compound	symmetry	functional	result
CaRhTeO6	P-31c	r2SCAN	mean net atomic charge of Ca from Bader analysis 1.68 e; mean net atomic charge of Rh from Bader analysis 1.66 e; mean net atomic charge of Te from Bader analysis 3.36 e; mean net atomic charge of O from Bader analysis -1.12 e
TiAu4Al	C2/m	r2SCAN	main component V_zz of the EFG tensor at Ti 2.29 ×10²¹ V/m²; Ti quadrupolar asymmetry parameter η_Q 0.68; Ti quadrupolar coupling constant C_Q (absolute value) 13.7 MHz; position of the highest-frequency peak in the titanium NQR spectrum 2.78 MHz; main component V_zz of the EFG tensor at Al -0.96 ×10²¹ V/m²; Al quadrupolar asymmetry parameter η_Q 0.69
rhombohedral LaIClF	R3m, no. 160	r2SCAN+rVV10	distance to the convex hull 23 meV per atom; crystal binding energy relative to isolated atoms 5.03 eV per atom; calculated density 4.83 g/cc; E_form (SOC) -3.057 eV per atom
orthorhombic ScZn3	Cmcm, no. 63	r2SCAN	C_abs/V of a small sphere in water (400–700 nm) 17 μm²/μm³; C_abs/V of a small sphere in water (700–1350 nm) 4.8 μm²/μm³
CaAuSn	Imm2	r2SCAN	DOS at the Fermi level (SOC included) 0.32 per eV per atom
hexagonal Ca4RhCuZn2	P-6m2, no. 187	r2SCAN+rVV10	DOS at the Fermi level 0.62 per eV per atom
tetragonal cobaltous sulfide	P4/nmm, no. 129	r2SCAN+rVV10	mean net atomic charge of Co from Bader analysis 0.55 e; mean net atomic charge of S from Bader analysis -0.55 e
monoclinic K6I3Br2Cl	C2/m, no. 12	r2SCAN+rVV10	Cl quadrupolar coupling constant C_Q (absolute value) 1.40 MHz; position of the highest-frequency peak in the chlorine NQR spectrum 0.699 MHz